Simulation summary

gas-phase silyl group transfer between ScBr3 and SiH4 producing Sc(SiH3)Br2 and HBr by PBE0-D3(BJ)//ωB97X-D3(BJ) (remark: not checked against measurements) → ΔHr(T = 298 K) 214.1 kJ/mol
otherwise H-covered Si(001)-2×1 with rebonded SB steps, reaction GeCl2(g) → GeCl2* (addition to dangling bonds; the Ge atom bridges the two sites) at the two atoms of the upper terrace's last dimer (bare Si and bare Si), 4.73 nm² cell by HSE06-D3(BJ)//r2SCAN+rVV10 (remark: not checked against measurements; one of the step's bonds has already formed) → adsorption energy before reaction, E(adsorbed) − E(separated) -1.49 eV
gaseous Si(OMe), name: methoxosilicon by ωB97X-D3(BJ) → ZPVE 1.146 eV, lowest harmonic vibrational frequency 132 cm^-1, highest harmonic frequency ω_max 3145 cm^-1
amorphous Si3N4 film surface with NH2 and NH site densities of 4.3 and 4.3 nm⁻², respectively, reaction RuCpEt(CO)2 → RuC9H10O2* (in which the surface's Si-N bond parts; RuCpEt(CO)2 = dicarbonyl(cyclopentadienyl)(ethyl)ruthenium) at a full inhibitor layer of acetic acid (bound by AcOH + NH2* → C2H3O2* + NH3; 4.3 per nm²), less one molecule per cell,, cell footprint 1.16 nm² by r2SCAN+rVV10 (remark: one patch of a glass that a learned potential made; the slab has a lower form) → reacting O···Si separation at the transition state 2.23 angstrom, reacting C···N separation at the transition state 1.50 angstrom, reacting Si···N separation at the transition state 1.91 angstrom
bare Rh(111), Zn atom (in C2H5Zn; bonded to C, and to 3 Rh of the surface) of the adsorbed product of the step ZnEt2 → ZnEt* + Et*, coverage 1.01 per nm² by r2SCAN ΔSCF on r2SCAN+rVV10 geometries (remark: its lab check passed, but had no case like this; its calibration, in a metal, may not carry over; the product may have lower forms) → EB(Zn 2p3/2) (EF = 0, calibrated to one experimental line) 1020.76 eV
H2O* + F* → HF* + OH* on Mo(111) by harmonic transition-state theory on RPBE//rev-vdW-DF2 → 300 °C reverse rate constant per site at unit coverages, log10(k/s⁻¹) 11.2
TiN(100) (clean surface), bis(cyclopentadienyl)dihydridomolybdenum adsorbed on a full inhibitor layer of acetic acid (bound by AcOH → C2H3O2* + ½ H2; 5.6 per nm²), cell footprint 1.78 nm² by rev-vdW-DF2//r2SCAN+rVV10 (remark: not checked against measurements) → energy of molecular adsorption, with negative values meaning bound -0.42 eV
an extra Na atom in amorphous Y2Si2O7, charge +1, mean over cells by DD-PBE0 on r2SCAN geometries (remark: not checked against measurements; a learned potential made the glass; a lower path may be missing) → diffusion barrier for 10 Å of travel starting at the global-minimum site 2.64 eV